First-principles data

Compound & System & Functional & Remark & Result \\
\hline
Ru(0001), with a full layer of H in fcc hollows & reaction RuCp2 → C10H9Ru* + H* (by C-H scission; RuCp2 = bis(cyclopentadienyl)ruthenium), 1.01 nm² cell, gas at 10 Pa & transition-state theory on optB88-vdW//r2SCAN+rVV10 & r2SCAN+rVV10 missed its lab check on sticking probabilities; another reaction may be faster & Arrhenius activation energy of the reaction from the adsorbed state at 250 °C 1.44 eV; log10 of the rate constant from the adsorbed state in s⁻¹ at 250 °C -1.4; log10(k_−1/s⁻¹) for the reverse step at 250 °C 11.2; log10 of the reaction probability per impingement at T = 250 °C -12.0 \\
Cu(100) with a c(2×2) Cl overlayer at half-monolayer coverage in fourfold hollows & reaction Mo(CO)6 → Mo(CO)5* + CO* (and then CO leaves to the gas), 10 Pa gas pressure, 1.01 nm² cell & transition-state theory on rev-vdW-DF2//r2SCAN+rVV10 & this method missed its lab check on sticking probabilities & Arrhenius activation energy of the reaction from the adsorbed state at 250 °C 1.46 eV; log10 of the rate constant from the adsorbed state in s⁻¹ at 250 °C -0.7; log10(k_−1/s⁻¹) for the reverse step at 250 °C 6.2; log10 of the reaction probability per impingement at T = 250 °C -15.2 \\
amorphous WO3 with 4.1 OH per nm² (a model of tungsten's native oxide), carrying the product of Ru(PhEt)(Et-chd) → Ru(PhEt)* + Et-chd & reaction Ru(PhEt)* + H2 → Ru(H2)* + PhEt, 1.46 nm² cell, gas at 10 Pa & transition-state theory on optB88-vdW//r2SCAN+rVV10 & not checked against measurements; a lower path may exist; a spin crossing wasn't calculated; its electronic state is in doubt; one patch of a glass that a learned potential made; the precursor's own reaction is doubtful; the products lie above the transition state; the saddle covers only an earlier part of the step & Arrhenius activation energy of the reaction from the adsorbed state at 250 °C 0.47 eV; log10 of the rate constant from the adsorbed state in s⁻¹ at 250 °C 7.9; log10 of the reaction probability per impingement at T = 250 °C -18.1 \\
bare Pt(111) surface & reaction MoCl5 → MoCl4* + Cl* at a full inhibitor layer of butanethiol (bound by BuSH → C4H9S* + ½ H2; 5.4 per nm²), less one molecule per cell,, 10 Pa gas pressure, 1.67 nm² cell & transition-state theory on optB88-vdW//r2SCAN+rVV10 & not checked against measurements; from a constrained structure, not a true saddle; the inhibitors move aside, over an unknown barrier; with estimated vibrations & Arrhenius activation energy of the reaction from the adsorbed state at 400 °C 0.76 eV; log10 of the rate constant from the adsorbed state in s⁻¹ at 400 °C 7.5; log10(k_−1/s⁻¹) for the reverse step at 400 °C 6.6; log10 of the forward turnover frequency in s⁻¹ at 400 °C, neglecting the reverse reaction 3.7 \\
amino-functionalized HfO2(001) (monoclinic phase, μ-NH2 coverage 3.8/nm², μ-OH coverage 3.8/nm²) & reaction O-H* + MoF6 → O-MoF5* + HF, 10 Pa gas pressure, 1.06 nm² cell & transition-state theory on r2SCAN+rVV10 & this method missed its lab check on sticking probabilities; a lower path may exist; includes a surface proton's move; the slab has a lower form & Arrhenius activation energy of the reaction from the adsorbed state at 250 °C 0.84 eV; log10 of the forward prefactor in s⁻¹ at 250 °C, with the adsorbed state as the initial state 13.2; log10 of the rate constant from the adsorbed state in s⁻¹ at 250 °C 5.1 \\
hydroxylated monoclinic ZrO2(-111), with 4.5 bridging OH per nm², carrying the product of O-H* + Ru(EtCp)(dmpd) → O-Ru(EtCp)* + Hdmpd & reaction Ru(EtCp)* + H2 → RuH(EtCp)* + H* (with that H on an atom that held the fragment), 10 Pa gas pressure, 1.33 nm² cell & transition-state theory on HSE06-D3(BJ)//r2SCAN+rVV10 & not checked against measurements; a barrierless path may exist; includes a rearrangement of the surface; the adsorbed and transition states count from slightly different forms of the surface; the reference surface relaxed to a lower form; the surface rearranged as it relaxed; with estimated vibrations & Arrhenius activation energy of the reaction from the adsorbed state at 250 °C 0.35 eV; log10 of the rate constant from the adsorbed state in s⁻¹ at 250 °C 8.7; log10 of the forward turnover frequency in s⁻¹ at 250 °C, neglecting the reverse reaction -0.1 \\
bare C54-TiSi2(001) slab & reaction Ru(C6H6)(chd) → C12H13Ru* + H* (by C-H scission; Ru(C6H6)(chd) = (benzene)(1,3-cyclohexadiene)ruthenium), 10 Pa gas pressure, 1.57 nm² cell & transition-state theory on r2SCAN+rVV10 & this method missed its lab check on sticking probabilities; a higher saddle may lie on the way; the adsorbed molecule has a nearly broken bond; the slab has a lower form & Arrhenius activation energy of the reaction from the adsorbed state at 250 °C 0.57 eV; log10 of the forward prefactor in s⁻¹ at 250 °C, with the adsorbed state as the initial state 14.1; log10 of the rate constant from the adsorbed state in s⁻¹ at 250 °C 8.6 \\
amorphous Si3N4 surface with 4.3 NH2 nm⁻² and 4.3 NH nm⁻² & reaction N-H* + Al(iBu)3 → N-Al(iBu)2* + isobutane (Al(iBu)3 = triisobutylaluminium), 10 Pa gas pressure, 2.33 nm² cell & transition-state theory on optB88-vdW//r2SCAN+rVV10 & r2SCAN+rVV10 missed its lab check on sticking probabilities; a lower path may exist; its edge-sharing tetrahedra may be unusually reactive; one patch of a glass that a learned potential made; the slab has a lower form & Arrhenius activation energy of the reaction from the adsorbed state at 250 °C 1.14 eV; log10 of the rate constant from the adsorbed state in s⁻¹ at 250 °C -0.3; log10(k_−1/s⁻¹) for the reverse step at 250 °C -9.0; log10 of the reaction probability per impingement at T = 250 °C -0.9 \\
bare Co(0001) surface & reaction CoCp(CO)2 → C7H4CoO2* + H* (by C-H scission; CoCp(CO)2 = dicarbonyl(cyclopentadienyl)cobalt), 10 Pa gas pressure, 0.84 nm² cell & transition-state theory on r2SCAN+rVV10 & this method missed its lab check on sticking probabilities; with estimated vibrations & Arrhenius activation energy of the reaction from the adsorbed state at 250 °C 0.90 eV; log10 of the forward prefactor in s⁻¹ at 250 °C, with the adsorbed state as the initial state 13.3; log10 of the rate constant from the adsorbed state in s⁻¹ at 250 °C 4.6; log10 of the reaction probability per impingement at T = 250 °C 0.0 \\
amorphous SiO2 surface with an OH density of 4.1 nm⁻² & reaction [C6H5O3P]H* + HfCl4 → [C6H5O3P]HfCl3* + HCl at a full inhibitor layer of phenylphosphonic acid (bound by PhPO3H2 + OH* → PC6H6O3* + H2O; 3.4 per nm²), less one molecule per cell,, 10 Pa gas pressure, 1.45 nm² cell & transition-state theory on rev-vdW-DF2//r2SCAN+rVV10 & not checked against measurements; from a constrained structure, not a true saddle; one patch of a glass that a learned potential made; the constraint may raise the top; the products lie above the transition state; the slab has a lower form; with estimated vibrations & Arrhenius activation energy of the reaction from the adsorbed state at 250 °C 0.40 eV; log10 of the rate constant from the adsorbed state in s⁻¹ at 250 °C 9.3; log10 of the reaction probability per impingement at T = 250 °C 0.0 \\
wurtzite CoO(0001) with 5.7 bridging OH per nm² (a model of cobalt's native oxide) & reaction Mo(PhEt)2 → Mo(PhEt)* + PhEt (Mo(PhEt)2 = bis(ethylbenzene)molybdenum), 1.40 nm² cell, gas at 10 Pa & transition-state theory on HSE06-D3(BJ)//r2SCAN+rVV10 & r2SCAN+rVV10 missed its lab check on sticking probabilities; a lower path may exist & Arrhenius activation energy of the reaction from the adsorbed state at 250 °C 1.17 eV; log10 of the rate constant from the adsorbed state in s⁻¹ at 250 °C 1.9; log10(k_−1/s⁻¹) for the reverse step at 250 °C 5.0; log10 of the reaction probability per impingement at T = 250 °C -7.0 \\
OH-terminated a-MoO3 (4.1 OH/nm²) as a model for molybdenum native oxide & reaction Ru(EtCp)2 → C14H17Ru* + H* (by C-H scission; Ru(EtCp)2 = bis(ethylcyclopentadienyl)ruthenium) at a full inhibitor layer of aniline (bound by aniline + OH* → C6H6N* + H2O; 2.7 per nm²), 10 Pa gas pressure, 1.46 nm² cell & transition-state theory on HSE06-D3(BJ)//r2SCAN+rVV10 & not checked against measurements; from a constrained structure, not a true saddle; one patch of a glass that a learned potential made; with estimated vibrations & Arrhenius activation energy of the reaction from the adsorbed state at 250 °C 1.56 eV; log10 of the rate constant from the adsorbed state in s⁻¹ at 250 °C -1.5; log10(k_−1/s⁻¹) for the reverse step at 250 °C 2.2; log10 of the forward turnover frequency in s⁻¹ at 250 °C, neglecting the reverse reaction -6.7 \\